DFT results

Formula & Symmetry & Theory & Mean electron mass [electron masses] \\
\hline
Cd$_2$Mg$_3$Te$_6$Zn & P$\bar{4}$m2 & PBEsol & 0.12 \\